With SG4, we obtain for Ba2ScO3F in P4/nmm (-2.4% uniaxial strain along [001]) an average volume per atom of 16 Å³/atom. Calculations on InCu2La2 in Immm, #71 with DFT (r2SCAN) yield a lowest ω_opt(Γ) (< 0 if imaginary) of 78.96 cm-1. With DFT (r2SCAN), we obtain for Cd5MgS6 in Cm, #8 (-1.2% (010) biaxial strain) a lattice parameter along the a axis of 7.067 Å, a unit-cell parameter b of 12.54 Å, a c-axis length of 7.067 Å, a density of 4.379 g/cm3, an avg. NN distance rNN of 2.494 Å and a shortest center-to-vertex distance in the Cd coordination polyhedron of 2.527 Å. With PBEsol+D3(BJ), we obtain for La2SrSnO6 in R-3 an average volume per atom of 15 Å³/atom. Calculations on Sn5Ge4Si in R3m with DFT-PBEsol yield a near-Fermi-level density of states (DOS, window half-width ≈ 0.2 eV) of 0.155 states/eV per atom. With hybrid DFT (HSE06), we obtain for Mg2ScNbO6 in Fm-3m a computed Eg of 2.4 eV. Calculations on Mo3Ta in P2/m, #10 with hybrid DFT (HSE06) (remark: doubtful: it includes the strain energy of another functional's geometry) yield a ΔHf of -0.1 eV/atom. Calculations on cubic double perovskite WMgBa2O6 with rSCAN (remark: doubtful) yield a hole effective mass (harmonic mean over directions) of 1.627 m_0. With DFT (r2SCAN), we obtain for MgZnO2 in P-3m1 (at 5 GPa) an average volume per atom of 9 Å³/atom. Calculations on AlGaScN3 in I4mm, #107 with DFT (r2SCAN) yield an average volume per atom of 10 Å³/atom. Calculations on CuTiHf in P4/nmm, #129 with MACE-MPA-0 (machine-learned potential) (remark: without LO-TO splitting) yield a maximum zone-center phonon frequency (no LO-TO splitting) of 262 cm-1. Calculations on CsNO2 in Cm, #8 with DFT-PBEsol (remark: doubtful) yield a hole effective mass (harmonic mean over directions) of 3.068 m_0.